First-principles data

Task: estimate the PBEsol result for the neutral Y vacancy in Y2Ni2O7 in Fd-3m (44 atoms per supercell).
Answer: total spin moment ms of the cell 2.999 μ_B and maximum spin magnetic moment on a single atom 0.287 μ_B

Task: estimate the BEEF-vdW result for a Re substitutional on Se (site 2 of 2) in gamma-gallium selenide (sublattice concentration 1/14).
Answer: total spin moment ms of the cell 3.001 μ_B

Task: estimate the r²SCAN result for W substituting for Sr (12-fold site) in Ruddlesden–Popper Sr3Ti2O7 in I4/mmm (1 in 12) (remark: doubtful: the moment doesn't fit the electron count, so bands are partly filled on this k-mesh).
Answer: total spin moment ms of the cell 3.556 μ_B and maximum spin magnetic moment on a single atom 1.610 μ_B

Task: estimate the r²SCAN result for a Ti substitutional on Y (site 2 of 2) in Y2ZnO4 in C2/m (sublattice concentration 1/8).
Answer: total spin moment ms of the cell 1 μ_B and maximum spin magnetic moment on a single atom 0.070 μ_B

Task: estimate the AK13 result for a Zn substitutional on Al (site 1 of 2) in Al2TiO5 (aluminum titanate) in Cmc21 (sublattice concentration 1/12).
Answer: total spin moment ms of the cell 1 μ_B and maximum spin magnetic moment on a single atom 0.214 μ_B

Task: estimate the r2SCAN+rVV10 result for a Pb substitutional on Tl in Na2YTlBr6 in R3 (sublattice concentration 1/4).
Answer: total spin moment ms of the cell 1 μ_B and maximum spin magnetic moment on a single atom 0.405 μ_B

Q: What does PBEsol give for neutral antisite N on the Al sublattice (site 1 of 4) in ordered Ga0.2Al0.8N in Cm (50 atoms per supercell)?
A: The total spin moment ms of the cell is 0.000 μ_B and the maximum spin magnetic moment on a single atom is 0.090 μ_B.

Q: What does r²SCAN give for the neutral S vacancy (site 1 of 4) in KCr5S8 in C2/m (28 atoms per supercell) (remark: not the ground state)?
A: The total spin moment ms of the cell is 32 μ_B and the maximum spin magnetic moment on a single atom is 3.238 μ_B.

Task: estimate the TASK result for the neutral O vacancy (site 1 of 2) in Sr3MoO6 in R-3 (40 atoms per supercell).
Answer: total spin moment ms of the cell 1.994 μ_B and maximum spin magnetic moment on a single atom 0.853 μ_B

Task: estimate the LDA result for a Mn substitutional on Nb (site 1 of 2) in Nb3Ni5Sb5 in P1 (sublattice concentration 1/6) (remark: doubtful: the moment doesn't fit the electron count, so bands are partly filled on this k-mesh).
Answer: total spin moment ms of the cell 2.12 μ_B and maximum spin magnetic moment on a single atom 3.297 μ_B

Q: What does PBEsol give for the neutral Ga vacancy (site 4 of 4) in Ga2BP3 in P3m1 (48 atoms per supercell) (remark: doubtful: the moment doesn't fit the electron count, so bands are partly filled on this k-mesh)?
A: The total spin moment ms of the cell is 0.778 μ_B and the maximum spin magnetic moment on a single atom is 0.222 μ_B.

Q: What does r²SCAN give for a Zn substitutional on In in InFeB2O6 in R-3 (sublattice concentration 1/4) (remark: not the ground state)?
A: The total spin moment ms of the cell is 19 μ_B and the maximum spin magnetic moment on a single atom is 4.106 μ_B.

Task: estimate the HLE17 result for a neutral native O interstitial in Ac2MnO2Se2 in P-1 (28 atoms per supercell).
Answer: total spin moment ms of the cell 0.006 μ_B and maximum spin magnetic moment on a single atom 4.534 μ_B

Q: What does r²SCAN give for a Na substitutional on Pd (site 1 of 3) in vysotskite (palladium sulfide) in P42/m (6.25% Na-doped)?
A: The total spin moment ms of the cell is 1.074 μ_B and the maximum spin magnetic moment on a single atom is 0.128 μ_B.

Q: What does rVV10 give for a Rh substitutional on Ge in alpha-germanium selenide (sublattice concentration 1/16)?
A: The total spin moment ms of the cell is 1 μ_B and the maximum spin magnetic moment on a single atom is 0.427 μ_B.

Task: estimate the SOGGA result for a Cd substitutional on Al (site 2 of 3) in ScGa3Al3N7 in Cm (sublattice concentration 1/9).
Answer: total spin moment ms of the cell 0.999 μ_B and maximum spin magnetic moment on a single atom 0.259 μ_B

Q: What does PBEsol give for a Fe substitutional on Si in SiWO5 in C2/c (sublattice concentration 1/4)?
A: The total spin moment ms of the cell is 4 μ_B and the maximum spin magnetic moment on a single atom is 2.708 μ_B.

Task: estimate the r2SCAN+rVV10 result for a Fe substitutional on Se (site 1 of 2) in ε-indium monoselenide (6.25% Fe-doped).
Answer: total spin moment ms of the cell 4 μ_B and maximum spin magnetic moment on a single atom 3.403 μ_B

Q: What does r²SCAN give for the neutral O vacancy (site 2 of 4) in NiAsO2 in P1 (32 atoms per supercell) (remark: not the ground state)?
A: The total spin moment ms of the cell is 8 μ_B and the maximum spin magnetic moment on a single atom is 1.621 μ_B.

Q: What does r2SCAN+rVV10 give for a Sn substitutional on In in Ag2BiInS4 in Pmn21 (sublattice concentration 1/4)?
A: The total spin moment ms of the cell is 0.917 μ_B and the maximum spin magnetic moment on a single atom is 0.120 μ_B.

Task: estimate the r²SCAN result for a Sr substitutional on Pb (6-fold site) in Pb3O4 (lead(II,IV) oxide) in P42/mbc (sublattice concentration 1/12) (remark: doubtful: the moment doesn't fit the electron count, so bands are partly filled on this k-mesh).
Answer: total spin moment ms of the cell 1.659 μ_B and maximum spin magnetic moment on a single atom 0.145 μ_B

Task: estimate the r2SCAN+rVV10 result for a Cl substitutional on S (site 2 of 4) in MnSb2S4 in P-1 (sublattice concentration 1/16) (remark: not the ground state; doubtful: the moment doesn't fit the electron count, so bands are partly filled on this k-mesh).
Answer: total spin moment ms of the cell 20.23 μ_B and maximum spin magnetic moment on a single atom 4.449 μ_B

Q: What does r2SCAN+rVV10 give for a P substitutional on S (site 1 of 2) in In8TeS2Se5 in P3m1 (sublattice concentration 1/6) (remark: doubtful)?
A: The total spin moment ms of the cell is 0.125 μ_B and the maximum spin magnetic moment on a single atom is 0.048 μ_B.

Task: estimate the PBEsol result for a Cl substitutional on O (4-fold site) in hexagonal gadolinia in P-3m1 (sublattice concentration 1/18).
Answer: total spin moment ms of the cell 83 μ_B and maximum spin magnetic moment on a single atom 6.817 μ_B